DFT results

## monoclinic Sn₇Si₅ [Pm], gallium incorporated on the silicon sublattice (site 4 of 5), site fraction 1/10
HSE06 results
calculated widest gap near the Fermi level: 0.340 eV
calculated gap between filled and empty levels: 0.000 eV

## LuAl3C3 [P63/mmc], Zn substituting for Al (4-fold site), 16.7% Zn
HLE17 results
calculated widest gap near the Fermi level: 0.853 eV
calculated gap between filled and empty levels: 0.000 eV